Calculated properties

We ran DFT-HSE06 on Ba2 F12 Hf1 Zr1 [C222] and found that its density is 5.343 g/cm³, its lattice constant a is 7.628 Å, its lattice constant b is 11.37 Å, its lattice constant c is 5.535 Å, its mean distance from Zr to its 8 nearest neighbours is 2.133 Å and its mean distance from Hf to its 8 nearest neighbours is 2.113 Å. We ran DFT-r2SCAN on zinc substituting for indium (Zn_In) in In1 La1 Ni1 [P31m] (1-in-9 replacement) and found that its density of states within about 0.4 eV of the Fermi level is 0.687 states/eV per atom. We ran mBEEF on gold substituting for cadmium (Au_Cd) in Cd2 Ra1 Sb2 [P-3m1] (1-in-12 replacement) (remark: doubtful: it includes the strain energy of another functional's geometry) and found that its substitution energy is 0.29 eV. When the (001) surface of MgV4S8 [F-43m] (14.6 Å film) is calculated with DFT-r2SCAN, the largest spin moment on one atom is 1.669 μB.